Computed values

crystal; symmetry; system; method; result
Ti2ZnN; P63/mmc; -; PET-OMAD-S (machine-learned potential); E_form -1.17 eV atom⁻¹
VPd2; Immm, #71; -; GGA-PBEsol; bulk modulus K 223 GPa
ordered K0.5Na0.5CdBi; P-3m1, #164; -; r2SCAN meta-GGA; E_form -0.38 eV atom⁻¹
Sr4CaCdN2Bi2; P4/mmm, #123; superlattice with 2/2 periodicity; GGA-PBEsol; calculated band gap Eg 0.00 eV